Calculated properties

| Crystal | Symmetry | Case | Theory | Result |
|---|---|---|---|---|
| Na₅P₃O₁₀·6H₂O | P1̄, triclinic | - | r2SCAN+rVV10 | shear modulus 15 GPa; Young's modulus 39 GPa |
| yttrium titanium oxysulfide (Y₂Ti₂O₅S₂) | I4/mmm, tetragonal | - | DD-RSH-CAM with spin-orbit coupling | calculated excess of the least direct gap over the band gap by DD-RSH-CAM 0.00 eV |
| Mg₂Pt₃O₈ | R3̄m, rhombohedral | - | Boltzmann equation in r2SCAN | share of the lattice thermal conductivity that is tunnelling between modes at 300 K by the Boltzmann equation in r2SCAN 1.60 %; ratio of the best direction's lattice thermal conductivity to the worst's at 300 K by the Boltzmann equation in r2SCAN 2.22; lattice thermal conductivity in its worst direction at 300 K by the Boltzmann equation in r2SCAN 11.95 W/(m K); mean width of the phonons, as a share of their frequency, in r2SCAN at 300 K 1.4 %; mean lattice thermal conductivity in r2SCAN at 300 K 21.67 W/(m K) |
| LaTaN₃ | P2₁/c, monoclinic | - | r2SCAN meta-GGA | density 8.79 g/cm³; energy above competing phases 59 meV/atom; cohesive energy 6.62 eV/atom |
| Cu2ZnSnSe2S2 | Pmn21 | (110) surface | r2SCAN meta-GGA | surface energy 0.3 J/m² |
| FeTi₆N₄ | Cmcm, orthorhombic | - | r2SCAN+rVV10 | width of the hyperbolic range of photon energy 0.00 eV; chroma C* 3; lightness L* 78; redness a* 2; yellowness b* 2; least plasma energy over polarisations 2.69 eV |
| Mg₂Pd₃In₃ | R3̄m, rhombohedral | - | r2SCAN meta-GGA | redness a* less yellowness b* -26.5 |
| SnSi2Te6 | C2/c | - | HSE06 hybrid DFT | calculated band gap 1.2 eV |
| potassium manganese(II) phosphate (KMnPO₄) | P1̄, triclinic | - | r2SCAN+U | calculated least direct gap 3.74 eV |
| Cs₂BeO₂ | P2₁/c, monoclinic | (011) surface plane | r2SCAN meta-GGA | surface energy 0.2 J/m² |
| Li3Fe5Cr10O24 | Cm | - | r2SCAN+U | free path beyond which half of the heat is carried at 300 K by the Boltzmann equation in r2SCAN+U 191.0 nm; share of the heat-carrying phonons' scattering that is by four-phonon collisions at 300 K by the Boltzmann equation in r2SCAN+U 2.3 % |
| LiRuIn2 | Fm-3m | - | r2SCAN+rVV10 | net magnetic moment 0.0 μB per atom |
| Ag2ZnIn2S5 | Cm | - | Boltzmann equation in r2SCAN | share of the lattice thermal conductivity that is tunnelling between modes at 300 K by the Boltzmann equation in r2SCAN 8.12 %; ratio of the best direction's lattice thermal conductivity to the worst's at 300 K by the Boltzmann equation in r2SCAN 1.88; lattice thermal conductivity in its worst direction at 300 K by the Boltzmann equation in r2SCAN 1.03 W/(m K); mean width of the phonons, as a share of their frequency, at 300 K by the Boltzmann equation in r2SCAN 2.89 %; mean lattice thermal conductivity at 300 K by the Boltzmann equation in r2SCAN 1.43 W/(m K) |
| Cd₂InMo₃Se₈ | R3̄m, rhombohedral | - | r2SCAN meta-GGA | density 5.99 g/cm³; energy above competing phases 152 meV/atom; cohesive energy 3.54 eV/atom |
| CaCuAs₂ | Pnma, orthorhombic | - | r2SCAN meta-GGA | phonon-limited resistivity at 300 K along the best direction in r2SCAN 43.44 μΩ cm; ratio of the highest to the lowest resistivity by direction in r2SCAN 3.63; phonon-limited resistivity at 77 K by Ziman's formula in r2SCAN 11.09 μΩ cm; rise of the phonon-limited resistivity with temperature at 300 K in r2SCAN 0.353 % per K; Drude lifetime of the electrons at 300 K in r2SCAN 7.6 fs; plasma energy in r2SCAN 3.25 eV |
| NaFe₂Mo₂O₈(OH)·H₂O | Cm, monoclinic | - | HSE06 hybrid DFT | calculated band gap 2.2 eV |
| FePO4 | Imma | - | r2SCAN+U | shear modulus 62 GPa; Young's modulus 158 GPa |
| sodium orthothioborate (Na₃BS₃) | C2/c, monoclinic | - | r2SCAN meta-GGA | calculated band gap 3.0 eV |
| ordered Mg₀.₅Cd₀.₅GeP₂ | I4̄, tetragonal | - | r2SCAN meta-GGA | volume 22 Å³ per atom |
| silver metasilicate (Ag₂SiO₃) | P2₁2₁2₁, orthorhombic | - | r2SCAN, of the electrons alone, at long wavelengths | birefringence 0.034; refractive index 2.083 |
| Ti₂NbSn | Fm3̄m, cubic | - | DFT (PBEsol) | formation energy -0.3 eV per atom |
| V₈Sn | I4/mmm, tetragonal | - | r2SCAN+rVV10 | volume 14 Å³ per atom |
| Ti4SiN2 | Cmcm | - | DFT (PBEsol) | shear modulus 117 GPa; Young's modulus 295 GPa |
| AsClF₂ | Ama2, orthorhombic | - | HSEsol | electronic permittivity 2.13; lowest optical vibration at Γ 27 cm⁻¹; highest vibration at Γ, with the longitudinal shift 696 cm⁻¹ |